Hf3Si3N8 [C2] / TASK / calculated E_gap: 2.70 eV
Ge2Sc2Te5 [R3m] / AM05 / calculated E_gap: 0.00 eV
Zn2SSe [R3m] / revTPSS / calculated E_gap: 1.47 eV
Al2S3 [R-3c], -1.5% biaxial strain in the (0001) plane / HSE06@PBE / calculated E_gap: 3.28 eV [experiment: unstrained Al2S3 (wurtzite): band gap 4.1 eV (298 K)]
GeSc4Te7 [P-3m1] / GGA-PBE / calculated E_gap: 0.39 eV
hcp Fe [P63/mmc], +0.5% biaxial strain in the (0001) plane / GGA-PBE / calculated E_gap: 0.00 eV [experiment: unstrained Fe (phase not stated): band gap 0 eV (a metal, no gap)]
zinc-blende indium arsenide [F-43m], uniaxially strained by +1% along [111] / HSEsol / calculated E_gap: 0.30 eV [experiment: unstrained InAs (cubic, F-43m): band gap 0.36 eV (300 K)]
HgCd3S3Se [P3m1] / GGA-PBE (remark: doubtful: the gap is so narrow that the bands may be crossed or inverted) / calculated E_gap: 0.09 eV
TaSi3C2Ge2 [P3m1], pressurized to 6 GPa / rSCAN / calculated E_gap: 0.00 eV
glaserite-type K3NaCr2O8, uniaxially strained by -1% along [0001] / HSE / calculated E_gap: 4.24 eV
WSeTe [P6_3mc] / HSE03 / calculated E_gap: 1.13 eV
Hf4AgZnAl6 [C2/m], +1.5% shear strain between [010] and [100] / PBE+rVV10L / calculated E_gap: 0.00 eV